DFT results

transition-state theory on rev-vdW-DF2//r2SCAN+rVV10 gives the reaction O-SiMe2Cl* + H2O → O-SiMe2(OH)* + HCl (co-reactant's ligand exchange; following O-H* + SiMe2Cl2 → O-SiMe2Cl* + HCl; the grafted Si is bonded to one O of the surface) on α-cristobalite SiO2(101) with 4.9 single silanols per nm² (1.63 nm² cell) (remark: r2SCAN+rVV10 missed its lab check on barriers; a higher saddle may lie on the way) a log10 of the rate of crossing the barrier in s⁻¹ (from the gas at 1 Torr, per free site, 100 °C) of -4.7, a log10 of the rate of crossing the barrier in s⁻¹ (from the gas at 1 Torr, per free site, 200 °C) of -3.6, a log10 of the rate of crossing the barrier in s⁻¹ (from the gas at 1 Torr, per free site, 300 °C) of -2.9, a log10 of the rate of crossing the barrier in s⁻¹ (from the gas at 1 Torr, per free site, 400 °C) of -2.3, a log10 of the rate constant of crossing the barrier in s⁻¹ (from the adsorbed state, 100 °C) of -2.9 and a log10 of the rate constant of crossing the barrier in s⁻¹ (from the adsorbed state, 200 °C) of 0.0.